Simulation summary

* Hf2Ti3CN4 [R-3m, #166], niobium substituting for titanium (site 2 of 2), 1 in 12: r2SCAN meta-GGA electronic DOS in a window of about ±0.4 eV centered on the Fermi energy 0.351 states/eV per atom
* CaZn5 intermetallic [P6/mmm, #191]: DFT (PBE) ΔE_f -0.22 eV atom⁻¹ [experiment: formation enthalpy -138.1 kJ/mol (ξ)]
* GeTe, isolated sheet: PW91 ionization potential (IP) 4.31 eV
* nickel sulfide (Ni3S2) [R32, #155], (10-11) slab, 12.0 Å film: r2SCAN meta-GGA electronic DOS in a window of about ±0.2 eV centered on the Fermi energy 0.482 states/eV per atom
* TaWSi4 [Cmmm], (010) surface, 8.0 Å film: DFT (PBEsol) average nearest-neighbour interatomic distance 2.535 angstrom, film thickness measured between the outermost atomic centers 6.377 angstrom, minimum interatomic distance 2.515 angstrom
* HfTaN2 [Amm2], neutral N vacancy (site 2 of 2), 36-atom cell, from the pure elements: DFT (PBEsol) formation energy 3.14 eV
* Bi3SbSe4Te2, isolated sheet: PBE0@PBE E_vac − E_CBM 4.40 eV
* platinum bismuth phosphide (Pt4Bi5P3) [R3, #146]: PET-OMat-S (machine-learned potential) ΔE_f -0.26 eV atom⁻¹
* Hf2SiGeO8 [Immm, #71]: DFT (PBEsol) hole effective mass (harmonic mean over directions) 1.641 m_e
* titanium molybdenum sulfide (TiMoS4) [P-6m2, #187], neutral sulfur vacancy (next to 3 Ti), 24-atom cell: r2SCAN+D3(BJ) average outward displacement of the defect's nearest neighbors 0.239 angstrom, greatest distance moved by any host atom 0.681 angstrom
* MgZnSe2 [R3m], (11-20) surface, 4.1 Å film: DFT (PBEsol) ionization potential (IP) 6.11 eV
* magnesium zinc hafnium oxide (MgZnHf2O6) [R3, #146]: DFT (PBE) bulk modulus B 163 GPa
* α-MoCl3, isolated sheet, 1 layer: DFT-LDA ionization potential (IP) 5.42 eV
* In2NAs(11-20) [P3m1, #156], 3.9 Å film: DFT (PBEsol) average nearest-neighbour interatomic distance 2.184 angstrom, film thickness measured between the outermost atomic centers 3.199 angstrom, minimum interatomic distance 2.049 angstrom
* Hf2TiCN2 [P3m1, #156], neutral nitrogen vacancy (site 4 of 4), 36-atom cell: DFT (PBE) average outward displacement of the defect's nearest neighbors 0.043 angstrom, greatest distance moved by any host atom 0.051 angstrom
* ordered Cd0.5Hg0.5Te [P-4m2, #115]: PET-MAD-S 1.6 (machine-learned potential) V/N 35.4 Å³/atom
* wurtzite BN(11-20), 7.7 Å film: DFT (PBE) E_vac − E_CBM 2.65 eV [experiment: BN (cubic, F-43m): electron affinity -0.3 eV]
* TaTi2Se6, sheet: DFT-LDA electronic DOS in a window of about ±0.4 eV centered on the Fermi energy 0.489 states/eV per atom
* vanadium tantalum niobium oxide (V2TaNbO8) [Pm, #6]: AM05+U calculated energy band gap 0.00 eV
* MnSiSb2(11-20) [P3m1, #156], 8.1 Å film: DFT (PBEsol) net magnetic moment μ 0.75 μB/atom
* WMo3S6Se2 [P-6m2, #187], neutral sulfur antisite on the molybdenum site (site 2 of 2), 36-atom cell: PBE+D3(BJ) average outward displacement of the defect's nearest neighbors 0.051 angstrom, greatest distance moved by any host atom 0.092 angstrom
* cobalt gallium oxide (CoGa2O4) [I4_1/amd, #141], aluminum substituting for cobalt, 1 in 4: PBE+U (remark: doubtful: the moment doesn't fit the electron count, so bands are partly filled on this k-mesh) net μ_spin per cell 3.015 μB, largest atomic spin magnetic moment 2.601 μB
* NbMo2 intermetallic [Fmmm, #69]: PET-MAD-S 1.6 (machine-learned potential) (remark: without LO-TO splitting) highest Γ-point phonon frequency 209 cm⁻¹
* Li2GeTeO6 [R3, #146]: DFT (PBEsol) static ε_r 10.5